First-principles data

gas-phase protolysis transition state [MoF5···(CH3)3CNH2]‡ leading to Mo((CH3)3CNH)F4 + HF, doublet path; ωB97X-D3(BJ); d(Mo–F) of the breaking bond: 2.36 angstrom; Mo-F Mayer bond order (breaking bond): 0.34; d(H–N) of the breaking bond: 1.51 angstrom; H-N Mayer bond order (breaking bond): 0.19; r_Mo–N (forming bond): 1.98 angstrom; MBO of the forming Mo–N bond: 0.95